When LuFe2CrO6 in R3 (transition: Curie) is calculated with HSE06 fit to orders, Monte Carlo, the TC (HSE06, energy mapping) is 463 K. We ran HSE06 fit to orders, Monte Carlo on V5Tc5O24 in C2 (transition: Curie) and found that its TC (HSE06, energy mapping) is 159 K.